First-principles data

With PBEsol, we obtain for gallium replacing zinc (GaZn) in Zn2HfMg (Fm-3m) (1 out of 16) a substitutional energy of -0.1 eV.